First-principles data

r2SCAN + SOC gives Zn2RaO3 (space group I4/mmm, #139) a hole-band spin splitting of 0.00 meV, a valence-band linear Rashba/Dresselhaus spin-splitting coefficient of 0.00 eV Å, a magnitude of the conduction-band spin splitting of 0.00 meV and a conduction band spin splitting parameter αc of 0.00 eV Å.
HSE06 gives Li4O18 (space group P21/c, #14) a computed minimum vertical gap between the valence and conduction bands of 1.05 eV.
r2SCAN predicts that Al3Os2 (space group I4/mmm, #139) has an E_form of -0.56 eV/atom.
r2SCAN gives Cu2La3Si3 (space group Cmcm, #63) an average volume of lanthanum atoms by Bader partitioning of 23.4 Å3, an average volume of copper atoms by Bader partitioning of 17.9 Å3 and an average volume of silicon atoms by Bader partitioning of 24.9 Å3.